Computed values

formula  space group  case  functional  remark  result
PtAl$_3$  #62  -  HSE12s  -  calculated energy band gap 0.0 eV
V$_3$AgS$_6$  #148  (11$\bar{2}$0)-oriented surface, 8.2 Å slab  GGA-PBEsol  doubtful: the cells may differ in a second way, such as a distortion that only some of them made, so their differences needn't come from the stated change  electronic DOS in a window of about ±0.2 eV centered on the Fermi energy 0.529 states/eV per atom
NdIr2Ge2  P4/nmm  -  HSE06  -  electronic DOS in a window of about ±0.2 eV centered on the Fermi energy 0.803 states/eV per atom; spin polarization around the Fermi energy 46.27 %; maximum site-projected spin moment 3.343 μB
Cd2InSbO6  R3  neutral O interstitial, 30-atom cell, from the pure elements  SevenNet-0+D3(BJ) (machine-learned potential)  -  E$_{form}$ 1.6 eV
NiCu$_2$Al$_2$  #160  neutral Al$_{Cu}$ defect (next to 3 Al, 6 Cu and 3 Ni), 35-atom supercell  LDA  -  electronic DOS in a window of about ±0.4 eV centered on the Fermi energy 0.468 states/eV per atom
HfTiCr4  F-43m  neutral Cr-on-Ti antisite, 24-atom cell, from the pure elements  SCAN+rVV10  doubtful: it includes the strain energy of another functional's geometry  E$_{form}$ 1.8 eV
Ta$_2$TiNb$_3$Mo$_{10}$  #38  -  MACE-MPA-0 (machine-learned potential)  -  cell volume per atom 16 Å³/atom
Pt$_5$S$_5$Se$_3$Te$_2$  #156  I$_{Se}$ defect (site 1 of 3), substituted fraction x = 1/9  SevenNet-l3i5 (machine-learned potential)  doubtful: it includes the strain energy of another functional's geometry  energy of substitution 0.3 eV